We ran PBEsol on the band of the O-H stretch of weakly hydrogen-bonded OH bonded to Si (the higher in wavenumber of 2 such; one mode per cell) at the reacting site after the step Hf-O-H* + HfCl4 → Hf-O-HfCl3* + HCl (earlier: HfCl4 binds at O-H and loses Cl as HCl, then H2O replaces the grafted group's Cl with OH, releasing HCl (three times)) on (101)-oriented alpha-cristobalite SiO2 with 4.9 Q3 Si-OH surface sites per nm² (cell area 1.6 nm²) (remark: the product may have lower forms) and found that its mean length of the stretching bonds is 0.981 Å.
When the band of the symmetric Mo-O stretch of O bonded to Mo (one mode per cell) at the reacting site after the step Si-H* + MoO2Cl2 → Si-MoO2Cl* + HCl on Si(111):H with one H on every atop site (cell area 1.2 nm²) is calculated with rev-vdW-DF2 (remark: the product may have lower forms), the mean length of the stretching bonds is 1.700 Å.